Calculated properties

According to r2SCAN+rVV10, BaPtTe (P-6m2) has a D(E) averaged from about 0.2 eV below to about 0.2 eV above E$_{F}$ of 0.120 states/eV per atom.

At the MACE-MPA-0 (machine-learned potential) level, KH$_{3}$N$_{3}$C$_{3}$O$_{3}$Cl (R3m, no. 160) shows a mean atomic volume of 15.0 Å^3/atom.